Calculated properties

Compound; Symmetry; System; Theory; Remark; Result; experimental value
Pd4Sb3Te5; R3; (10-11) surface; r2SCAN; on the Te side of (10−11), next to Pd; "energy barrier for dissociating gaseous H₂ on the surface (r²SCAN) 0.934 eV; r2SCAN TS energy for H₂ dissociation relative to the gas-phase molecule and clean surface 0.93 eV"; -
monoclinic chromium niobium oxide Cr₂NbO₈; C2/m, monoclinic; -; r2SCAN+rVV10; -; "exfoliation energy per unit area 24.2 meV/Å²; exfoliation energy without dispersion correction 9.49 meV/Å²"; -
Al7C3N3; P63mc; -; PBEsol; -; "density ρ 3.07 g/cm^3; decomposition energy ΔEd (compound minus competing phases) 100 meV atom⁻¹; DOS at EF 0.11 per eV per atom"; density 3.102 g/cm³ (X-ray density, X-ray diffraction)
tetragonal Cd₂OTe(110) slab; I-42d, tetragonal; -; r2SCAN; -; surface formation energy 0.44 J/m²; -